Computed values

Q: What does r²SCAN give for Mg7H4As6O24 in P-1?
A: The formation energy is -1.98 eV per atom.